Calculated properties

According to r2SCAN+rVV10, single Ta atom on free-standing monolayer 1H-MoSe<sub>2</sub> with a V_MoSe6 vacancy complex (one Mo and its six Se neighbours missing) (remark: this method missed its lab check; includes a lasting relaxation of the sheet; the empty opening is metastable) has an E<sub>ads</sub> at the most favorable site, referenced to the isolated atom, positive for binding of 9.83 eV, an E<sub>TS</sub> (through-sheet penetration, free atom = 0) of -8.83 eV, a ΔE at the most stable site vs. bulk Ta of -1.52 eV, a ΔE<sub>TS</sub> for passing through the sheet (ref. bulk Ta) of -0.52 eV, a ΔE<sub>min</sub> (ref. adatom on pristine sheet) of -7.31 eV and an energy at the through-sheet saddle point with respect to an adatom on the defect-free sheet of -6.31 eV.
According to r2SCAN meta-GGA, Ga/Nb co-substituted ZrO<sub>2</sub> (monoclinic, P21/c) with cation fractions of 6.25% and 6.25%, respectively (fully relaxed Zr<sub>28</sub>Ga<sub>2</sub>Nb<sub>2</sub>O<sub>64</sub> supercell, one special quasi-random structure) (remark: not checked against measurements) has an energy difference from the polar Pca2_1 phase, E − E(Pca2_1) of -45.0 meV per formula unit.